{"compound": "LiFe2P2", "space_group": "P-4m2, No. 115", "method": "r2SCAN", "D_calc [g/cc]": 3.46, "cohesive energy Ec [eV/atom]": 3.94, "density of states at the Fermi level [per eV per atom]": 0.022}
{"compound": "SrBiS2F", "space_group": "P4/nmm, No. 129", "method": "r2SCAN+rVV10", "D_calc [g/cc]": 5.58, "ΔE vs. competing phases [meV atom⁻¹]": -6, "cohesive energy Ec [eV/atom]": 4.33}
{"compound": "cubic Laves phase LuCo2", "space_group": "Fd-3m, No. 227", "method": "r2SCAN", "D_calc [g/cc]": 11.09, "ΔE vs. competing phases [meV atom⁻¹]": -22, "cohesive energy Ec [eV/atom]": 4.79, "density of states at the Fermi level [per eV per atom]": 1.10}
{"compound": "CsTl2VS4", "space_group": "Ama2, No. 40", "method": "PBE", "D_calc [g/cc]": 4.77, "ΔE vs. competing phases [meV atom⁻¹]": 15, "cohesive energy Ec [eV/atom]": 3.61}
{"compound": "ReB", "space_group": "Pmma", "method": "PBE", "D_calc [g/cc]": 15.18, "ΔE vs. competing phases [meV atom⁻¹]": 345, "cohesive energy Ec [eV/atom]": 7.04, "density of states at the Fermi level [per eV per atom]": 0.46}
{"compound": "K6LaSb3", "space_group": "Cmc21, No. 36", "method": "r2SCAN+rVV10", "D_calc [g/cc]": 3.18, "ΔE vs. competing phases [meV atom⁻¹]": 40, "cohesive energy Ec [eV/atom]": 2.52}
{"compound": "Cs3NbF8", "space_group": "I-42m, No. 121", "method": "r2SCAN", "D_calc [g/cc]": 4.61, "ΔE vs. competing phases [meV atom⁻¹]": 27, "cohesive energy Ec [eV/atom]": 4.56}
{"compound": "MgIn5", "space_group": "P-3m1", "method": "r2SCAN", "D_calc [g/cc]": 6.62, "cohesive energy Ec [eV/atom]": 2.33, "density of states at the Fermi level [per eV per atom]": 0.36}
{"compound": "AgPb2BiSe4", "space_group": "Cmmm, No. 65", "method": "r2SCAN+rVV10", "D_calc [g/cc]": 8.11, "ΔE vs. competing phases [meV atom⁻¹]": 33, "cohesive energy Ec [eV/atom]": 3.31, "density of states at the Fermi level [per eV per atom]": 0.01}
{"compound": "Rb2PtN2", "space_group": "Immm, No. 71", "method": "r2SCAN+rVV10", "D_calc [g/cc]": 5.25, "ΔE vs. competing phases [meV atom⁻¹]": 261, "cohesive energy Ec [eV/atom]": 3.49}
{"compound": "Si2H6S", "space_group": "P42nm, No. 102", "method": "r2SCAN+rVV10", "D_calc [g/cc]": 1.15, "ΔE vs. competing phases [meV atom⁻¹]": 16, "cohesive energy Ec [eV/atom]": 3.09}
{"compound": "Ni3GeAs5", "space_group": "Pmn21, No. 31", "method": "r2SCAN", "D_calc [g/cc]": 7.11, "ΔE vs. competing phases [meV atom⁻¹]": 20, "cohesive energy Ec [eV/atom]": 3.82, "density of states at the Fermi level [per eV per atom]": 0.31}
{"compound": "RbNp2O6", "space_group": "P21/m, No. 11", "method": "r2SCAN", "D_calc [g/cc]": 6.96, "cohesive energy Ec [eV/atom]": 5.94}
{"compound": "Dy3GaO6", "space_group": "Cmc21, No. 36", "method": "PBE", "D_calc [g/cc]": 8.01, "ΔE vs. competing phases [meV atom⁻¹]": 0}
{"compound": "V5Co4Ge4", "space_group": "I-42m, No. 121", "method": "r2SCAN", "D_calc [g/cc]": 7.46, "ΔE vs. competing phases [meV atom⁻¹]": 64, "cohesive energy Ec [eV/atom]": 4.73, "density of states at the Fermi level [per eV per atom]": 0.43}
{"compound": "V3Fe4Cu", "space_group": "Cmmm, No. 65", "method": "r2SCAN", "D_calc [g/cc]": 7.58, "ΔE vs. competing phases [meV atom⁻¹]": 115, "cohesive energy Ec [eV/atom]": 4.56, "density of states at the Fermi level [per eV per atom]": 0.72}
{"compound": "DyRh4In3", "space_group": "I4/mmm", "method": "r2SCAN", "D_calc [g/cc]": 11.13, "density of states at the Fermi level [per eV per atom]": 0.254}
{"compound": "Lu3O4I", "space_group": "Cmcm", "method": "PBE", "D_calc [g/cc]": 9.36, "cohesive energy Ec [eV/atom]": 6.33}
{"compound": "CsPtSn", "space_group": "F-43m", "method": "r2SCAN", "D_calc [g/cc]": 6.25, "ΔE vs. competing phases [meV atom⁻¹]": 230, "cohesive energy Ec [eV/atom]": 3.46}
{"compound": "PtSbS", "space_group": "P213, No. 198", "method": "r2SCAN", "D_calc [g/cc]": 9.52, "ΔE vs. competing phases [meV atom⁻¹]": 28, "cohesive energy Ec [eV/atom]": 4.17, "density of states at the Fermi level [per eV per atom]": 0.42}
{"compound": "MnFe2Cl7", "space_group": "P1", "method": "r2SCAN+rVV10", "D_calc [g/cc]": 3.26, "ΔE vs. competing phases [meV atom⁻¹]": -4, "cohesive energy Ec [eV/atom]": 3.56, "density of states at the Fermi level [per eV per atom]": 0.46}
{"compound": "CsSrFe4As4", "space_group": "P4/mmm", "method": "r2SCAN", "D_calc [g/cc]": 5.59, "ΔE vs. competing phases [meV atom⁻¹]": 8, "cohesive energy Ec [eV/atom]": 3.76, "density of states at the Fermi level [per eV per atom]": 0.57}
{"compound": "Pt2SnSi", "space_group": "Pmmn", "method": "r2SCAN", "D_calc [g/cc]": 12.41, "ΔE vs. competing phases [meV atom⁻¹]": 32, "cohesive energy Ec [eV/atom]": 5.44, "density of states at the Fermi level [per eV per atom]": 0.31}
{"compound": "Ba3P14", "space_group": "C2, No. 5", "method": "r2SCAN+rVV10", "D_calc [g/cc]": 2.99, "cohesive energy Ec [eV/atom]": 3.83}